Calculated properties

* Te4O9 in R-3, interstitial H: the study of a defect in DD-RSH-CAM (with r2SCAN+rVV10's lattice and size correction) DD-RSH-CAM formation energy of H_i⁺ at the VBM referenced to H2 gas -2.59 eV
* Ba3Cu4Sb4 in C2/m, monoclinic: DFT-r2SCAN (remark: −0.76 eV on another face) H2O adsorption energy (r2SCAN) -0.99 eV
* In5SnSb3Te(03-1) surface in P1, triclinic: DFT-r2SCAN surface energy σ 0.43 J m-2
* TiSn(BO3)2 in R-3, rhombohedral: DFT-r2SCAN density ρ 4.24 g/cm^3, formation energy ΔE_cp relative to the most competing phases 60 meV/atom, cohesive energy 6.21 eV/atom
* ScHI2 in P63/mmc, (0001) surface: r2SCAN+rVV10 semilocal EA 3.32 eV, semilocal ionization energy 5.55 eV
* TiTa2Mo in F-43m: DFT-r2SCAN density ρ 12.38 g/cm^3, formation energy ΔE_cp relative to the most competing phases 128 meV/atom, cohesive energy 6.55 eV/atom, electronic density of states at the Fermi level N(E_F) 1.48 per eV per atom
* RbNaS2O7 in P-1, triclinic: DFT-r2SCAN ΔH_f -1.78 eV/atom
* full-Heusler Na2TlSb(210) surface: r2SCAN+rVV10 surface energy σ 0.46 J m-2
* Hf2TiC3 in P-3m1, trigonal, neutral carbon vacancy (V_C): DFT-r2SCAN vacancy-induced change in total magnetic moment 0.00 Bohr magnetons
* AuHf12Sn3O32 in P1, triclinic: DFT-r2SCAN ΔH_f -3.14 eV/atom
* Ca3Ga2N4 in C2/c, monoclinic: DFT-HSE06 computed minimum direct band gap 3.17 eV, computed band gap with SOC 3.17 eV
* Mn2Ge3O8 in C2/m: r2SCAN+U computed minimum direct band gap 2.29 eV, computed band gap with SOC 2.29 eV
* Li2Mn5Si5O16 in P1: r2SCAN+U (remark: the magnetic order is undecided) maximum on-site magnetic moment 4.09 Bohr magnetons, μ_0M_s 0.16 T, min(E_non-FM) − E_FM -41 meV per magnetic atom
* Zn2InGaO5 in P63/mmc, hexagonal: HSE06 with spin-orbit coupling where it matters, at 300 K electron density-of-states effective mass (HSE06) 0.25 m₀
* L12 ZrRh3(111) surface: DFT-r2SCAN electron work function 4.44 eV
* Y5ScN6 in C2/m, monoclinic: DFT-r2SCAN ΔH_f -1.96 eV/atom